Calculations on polar Pca2₁ HfO2 containing Al on 6.25% of cation sites together with compensating O-site vacancies on 1.56% of O sites ((001) film with εxx = εyy = -1% in the film plane, one Hf30Al2O63 SQS supercell, homogeneous reversal via space group Pbcm, O atoms traversing the cation planes) with r²SCAN+rVV10 (remark: this method missed its lab check; real films switch at far lower fields) yield an intrinsic coercive field from the path's steepest slope (forward) of 18.9 MV/cm and an intrinsic coercive field from the path's steepest slope (backward) of 15.1 MV/cm.

With PBEsol, we obtain for wurtzite-type GaN with scandium substituted on 50% of the cation sites ((0001)-oriented film at +2% epitaxial strain, biaxial, one Ga24Sc24N48 special quasirandom structure, uniform switching through the hexagonal layered (h-BN-type) phase) (remark: the same calculation in r2SCAN+rVV10 missed its lab check; real films switch at far lower fields) an intrinsic coercive field from the path's steepest slope (forward) of 9.1 MV/cm and an intrinsic coercive field from the path's steepest slope (backward) of 8.9 MV/cm.